First-principles data

Task: estimate the DFT (r2SCAN) result for Ba2LaF8 (No. 139).
Answer: electrons per atom (filled shells, Ba 5p) 5.9, band centre from the Fermi level (filled shells, Ba 5p) -8.63 eV, electrons per atom (filled shells, La 5d) 0.9, band centre from the Fermi level (filled shells, La 5d) -2.82 eV, electrons per atom (filled shells, La 4f) 0.2 and band centre from the Fermi level (filled shells, La 4f) -1.95 eV

Task: estimate the DFT (r2SCAN) result for YAg2GeSe4 (No. 8).
Answer: electrons per atom (filled shells, Ag 4d) 9.8, band centre from the Fermi level (filled shells, Ag 4d) -3.68 eV, electrons per atom (filled shells, Y 4d) 1.8, electrons per atom (filled shells, Ge 4s) 1.8, band centre from the Fermi level (filled shells, Ge 4s) -7.12 eV and electrons per atom (filled shells, Ge 4p) 2.0

Q: What does DFT (r2SCAN) give for La3Ir2Si2 (No. 63)?
A: The electrons per atom (filled shells, Si 3p) is 2.8 and the band centre from the Fermi level (filled shells, Si 3p) is -3.14 eV.

Task: estimate the r2SCAN+rVV10 result for Ta2PtSe6 (C2/m).
Answer: electrons per atom (filled shells, Pt 5d) 8.4, band centre from the Fermi level (filled shells, Pt 5d) -4.06 eV, electrons per atom (filled shells, Ta 5d) 3.8, electrons per atom (filled shells, Se 4p) 4.3 and band centre from the Fermi level (filled shells, Se 4p) -3.41 eV